DFT results

Calculations on a neutral missing Si atom (next to 3 Co, 1 Ni and 6 Si) in Co₃NiSi₈ in Pmmm, no. 47 (24-atom cell) with DFT (r2SCAN) yield a density of states within about 0.4 eV of the Fermi level of 0.310 states/eV per atom.